DFT-r2SCAN predicts that Sc3AlO6 (space group R3, No. 146) has a crystal density of 3.945 g/cm^3, an average nearest-neighbor distance of 1.974 Å, a lattice constant a of 5.208 Å, a cell length c of 13.86 Å and an average Al-site bond length (6 nearest neighbors) of 1.944 Å.